Computed values

| formula | symmetry | case | theory | lattice strain perpendicular to the (11-20) planes [%] |
|---|---|---|---|---|
| HfMoN2 | No. 187 | +1% biaxial strain parallel to (11-20) | GGA-PBEsol | -0.882 |
| calcite-type magnesium carbonate | - | +3% biaxial strain parallel to (11-20) | GGA-PBE | -1.469 |
| Al2InO6Sc | No. 146 | +2% biaxial strain parallel to (11-20) | GGA-PBEsol | -1.398 |
| moissanite-6H (carborundum) | - | +2.4% biaxial strain parallel to (11-20) | GGA-PBEsol | -0.701 |
| Al3As2P | No. 156 | +1% biaxial strain parallel to (11-20) | GGA-PBE | -0.561 |
| CNTa4 | No. 149 | -1.6% biaxial strain parallel to (11-20) | GGA-PBEsol | 1.357 |
| S (elemental sulfur) | No. 152 | +0.8% biaxial strain parallel to (11-20) | PBE+D3(BJ) | -0.915 |
| InGa5N6 | R3 | -0.8% biaxial strain in the (11-20) plane | GGA-PBE | 0.523 |
| HgN2Si | No. 156 | +2.4% biaxial strain parallel to (11-20) | GGA-PBE | -1.871 |
| Cd3SSeTe | No. 156 | -1% biaxial strain parallel to (11-20) | GGA-PBEsol | 1.064 |
| Co2NiSi6 | No. 164 | -1.2% biaxial strain parallel to (11-20) | GGA-PBE | 0.952 |
| alpha-Si3N4 | P31c | +0.5% biaxial strain in the (11-20) plane | GGA-PBEsol | -0.335 |
| ScGaN2 | P3m1 | +1% biaxial strain in the (11-20) plane | GGA-PBE | -0.828 |
| Co3Sn2S2 | R-3m | -3% biaxial strain in the (11-20) plane | GGA-PBEsol | 2.820 |
| In2N7Sc4Y | No. 160 | -1% biaxial strain parallel to (11-20) | GGA-PBEsol | 0.573 |
| SnGeSe2 | R-3m | -3% biaxial strain in the (11-20) plane | GGA-PBE | 2.026 |